DFT results

An In atom (neighbours O at 2.07, 2.11, 2.23, 2.26 and 2.30 Å; nearest metal Ga at 3.14 Å; 4.44 Å from the defect) at an O vacancy (charge +1; the missing O was bonded to 1 In and 2 Ga; nearest metals Ga at 2.0 Å, In at 2.1 Å, Ga at 2.6 Å, Ga at 2.9 Å and In at 3.6 Å) in amorphous oxide of In and Ga in the atomic ratio 2:1 was studied in LAK on r2SCAN geometries (remark: not checked against measurements; a learned potential made the glass; the structure isn't a minimum in HSE06; it may ionize in a larger cell; the isotropic part lacks core polarization; this form is never the stable one in HSE06), where its A_iso(¹¹⁵In) equals 425 MHz, its ¹¹⁵In hyperfine interaction along the principal axis of weakest coupling equals 420 MHz, its principal value of A(¹¹⁵In) with the second-largest magnitude equals 420 MHz and its principal value of A(¹¹⁵In) with the largest magnitude equals 435 MHz.